Computed values

formula, space group, case, theory, remark, computed E_g [eV], experiment
hexagonal Cd2Th, P6/mmm, "(10-11)-oriented surface, film thickness 13.3 Å", mBEEF, -, 0.00, -
trigonal Al3Cu2, P-3m1, -, LDA, -, 0.00, -
tetragonal Ni2Ta3, I4/mmm, -, r²SCAN+rVV10, -, 0.00, -
hexagonal AlHfPt, P-62m, "(10-10)-oriented surface, film thickness 6.1 Å", HSE06, -, 0.00, -
tetragonal AlFe2Si, P4/mmm, -, PBEsol, -, 0.00, -
monoclinic Bi3GaS3SeTe2, Pm, -, HSE06, -, 1.31, -
triclinic MoNb3Ta, P-1, -, optB88-vdW, -, 0.00, -
orthorhombic Ag3Ca2Y4, Amm2, -, HSE06, -, 0.00, -
tetragonal FeGeRh2, I4/mmm, "(100)-oriented surface, film thickness 4.0 Å", HSE06, -, 0.00, -
monoclinic AgLiLu2Te4, P2/m, -, PBEsol0, -, 1.98, -
tetragonal ScTeZr, P4/nmm, -, r²SCAN+SOC, -, 0.00, -
orthorhombic Cu2NbSb6Ta3, Fmm2, -, mBEEF, -, 0.00, -
cubic MoTaW2, Fm-3m, "(110)-oriented surface, film thickness 6.7 Å", SOGGA, -, 0.00, -
tetragonal Bi4PdRh, P4/mmm, -, LDA, -, 0.00, -
tetragonal Pd7V, I4/mmm, "(100)-oriented surface, film thickness 9.7 Å", r²SCAN+rVV10, doubtful, 0.00, -
monoclinic Br6InRh, C2, "two-dimensional structure, 1-layer slab", TASK, -, 2.28, -
monoclinic Na2CN2 (disodium cyanamide), C2/m, "(010)-oriented surface, film thickness 19.8 Å", HSE06, -, 3.90, -
Ca3Ga3Ge2Mn, -, "(10-10)-cut slab, thickness ≈ 12 Å, indices referred to the ordered cell", HSE06, -, 0.00, -
orthorhombic Cd3Mg2S4Se, Imm2, "(100)-oriented surface, film thickness 8.2 Å", r²SCAN+rVV10, -, 2.53, -
orthorhombic CdPb2S3, Imm2, -, HISS, -, 1.57, -
tetragonal Pd3Pt5, P4/mmm, "(110)-oriented surface, film thickness 9.8 Å", BEEF-vdW, -, 0.00, -
monoclinic LaRuSn, C2/m, -, BEEF-vdW, -, 0.00, -
orthorhombic BeS2Zn, Pmc21, "(010)-oriented surface, film thickness 12.5 Å", HSEsol, -, 4.15, -
Al6Cu3Ir, -, "(11-20)-cut slab, around 8 Å in thickness", r2SCAN, -, 0.00, -
tetragonal Mo5W4Zr, P4/mmm, "(110)-oriented surface, film thickness 8.9 Å", vdW-DF3-opt2, -, 0.00, -
monoclinic Cu2HgSSe3Si, Cm, "(010)-oriented surface, film thickness 8.0 Å", HISS, -, 2.39, -
orthorhombic Fe3Ge4Mn4Ni, Imm2, -, r2SCAN, -, 0.00, -
trigonal Cd2MgO6Zn3, P31m, -, r2SCAN, -, 1.13, -
monoclinic Sc4SeSi2Te, P2/m, -, HSE06, -, 0.00, -
BaRu2Ge2, Fddd, "(100) surface, 11.0 Å film", HSE06, -, 0.00, -
hexagonal MgO (magnesium oxide), P63mc, "(10-10)-oriented surface, film thickness 11.3 Å", BLYP, -, 1.83, "bulk MgO (rock-salt, Fm-3m): band gap 7.8 eV (approximate)"
orthorhombic Au2MnSn6, Immm, "(001)-oriented surface, film thickness 7.1 Å", HSE06, -, 0.00, -